Simulation summary

DFT-HSE06 gives defect complex of an oxygen vacancy and an added hydrogen atom near the a-Al2O3/a-InGaZn4O7 heterointerface (distance from interface 1 into the amorphous InGaZn4O7: 6.4 Å) (remark: one site in one model; the passivant doesn't stay bonded at the defect; includes a wider rearrangement of the stack; not checked against measurements) a binding energy (positive if bound) relative to interstitial H 6.9 Å into the amorphous InGaZn4O7, Fermi level at the CBM of amorphous InGaZn4O7 of 0.15 eV.